{"formula": "Ni2Pd", "sg": "P-3m1", "xc": "r²SCAN", "net moment [μB per atom]": 0.62}
{"formula": "Ru2NpSi2", "sg": "I4/mmm", "xc": "v2-sregTM", "net moment [μB per atom]": 0.70}
{"formula": "WRhNi6", "sg": "I4/mmm", "case": "(100) surface, 5.5 Å film", "xc": "PBEsol", "net moment [μB per atom]": 0.15}
{"formula": "SnGa2Mn2", "sg": "P-3m1", "xc": "vdW-DF-C09", "net moment [μB per atom]": 0.85}
{"formula": "Co2RuNiCu3", "sg": "Amm2", "xc": "PBEsol", "net moment [μB per atom]": 0.21}
{"formula": "Al2Co3B2", "sg": "Cmmm", "case": "(100) surface plane, 5.8 Å film", "xc": "BEEF-vdW", "remark": "doubtful: the cells may differ in a second way, such as a distortion that only some of them made, so their differences needn't come from the stated change", "net moment [μB per atom]": 0.12}
{"formula": "Fe3Co2Pd", "sg": "P4/mmm", "xc": "HSE06", "net moment [μB per atom]": 2.29}
{"formula": "NiFe2Mn", "sg": "R-3m", "xc": "r²SCAN", "net moment [μB per atom]": 2.48}
{"formula": "Ta2CoMnCa4O12", "sg": "P-1", "xc": "HSE06", "net moment [μB per atom]": 0.30}
{"formula": "RhCs2F4Cl2", "sg": "I4/mmm", "xc": "HSE06", "net moment [μB per atom]": 0.11}
{"formula": "Sn4InAlMn6Zr", "sg": "P-6m2", "xc": "r²SCAN", "net moment [μB per atom]": 1.58}
{"formula": "CoLaBC", "sg": "P4/nmm", "case": "(100) surface plane, 9.3 Å film", "xc": "r²SCAN", "net moment [μB per atom]": 0.22}
{"formula": "NbPtCu", "case": "(11-20) film, about 9 Å thick, with Mn for the outermost Cu", "xc": "PBEsol", "net moment [μB per atom]": 0.56}
{"formula": "PtFe5Pd", "sg": "Cm", "xc": "SCAN+rVV10", "net moment [μB per atom]": 2.18}
{"formula": "cotunnite-type MnF2", "sg": "Pnma", "case": "(010) surface, 10.5 Å film", "xc": "LDA", "remark": "not the ground state", "net moment [μB per atom]": 1.67}
{"formula": "PbCoCu2Se4", "sg": "Fmm2", "xc": "PBEsol", "net moment [μB per atom]": 0.25}
{"formula": "AlFe3Ge", "sg": "R-3m", "case": "(10-11) surface plane, 16.8 Å film", "xc": "HSE06", "net moment [μB per atom]": 1.49}
{"formula": "AlCrTaC", "case": "(10-10) slab, about 8 Å thick (on the ordered crystal's own axes), with Zr for the outermost Al", "xc": "PBEsol", "remark": "doubtful", "net moment [μB per atom]": 0.15}
{"formula": "Mn4HfAs2", "sg": "P4_2/mnm", "case": "(100) surface plane, 3.5 Å film", "xc": "HSE06", "net moment [μB per atom]": 2.39}
{"formula": "MnSrF6", "sg": "R-3m", "case": "(11-20) surface plane, 3.6 Å film", "xc": "PBEsol", "net moment [μB per atom]": 0.38}
{"formula": "L12 Al3Dy", "case": "(111) surface plane, 9.7 Å film", "xc": "PBEsol", "net moment [μB per atom]": 1.21}
{"formula": "CoPd2", "sg": "I4/mmm", "case": "(001) surface, 11.1 Å film", "xc": "r²SCAN+rVV10", "net moment [μB per atom]": 0.91}
{"formula": "Rh2CoAl3", "sg": "P4/mmm", "xc": "HSE06", "net moment [μB per atom]": 0.14}
{"formula": "VMn2Co", "sg": "Fm-3m", "case": "(110) surface, 4.0 Å film", "xc": "PBEsol", "remark": "doubtful", "net moment [μB per atom]": 1.17}
{"formula": "Ga4Ru5Mn", "sg": "P4/mmm", "case": "(110) surface plane, 8.4 Å film", "xc": "PBEsol", "net moment [μB per atom]": 0.23}
{"formula": "Cr3Zn2O8", "sg": "C2/m", "case": "(100) surface plane, 9.5 Å film", "xc": "HSE06", "net moment [μB per atom]": 0.46}
{"formula": "FeFr3F6", "sg": "Fm-3m", "xc": "N12", "net moment [μB per atom]": 0.50}
{"formula": "Ni2Ba6S7O", "sg": "C2", "xc": "PBEsol+U", "net moment [μB per atom]": 0.25}
{"formula": "CuNiTe", "case": "(001) slab, about 12 Å thick (on the ordered crystal's own axes), with Fe for the outermost Cu", "xc": "PBEsol", "net moment [μB per atom]": 0.57}
{"formula": "U2O2Cl5", "sg": "Cmmm", "xc": "PBEsol", "net moment [μB per atom]": 0.33}
{"formula": "EuCl2", "sg": "Pnma", "xc": "PBEsol+SOC", "net moment [μB per atom]": 2.32}
{"formula": "scheelite-type PrAsO4", "case": "(001) surface plane, 11.5 Å film", "xc": "PBEsol+SOC", "net moment [μB per atom]": 0.32}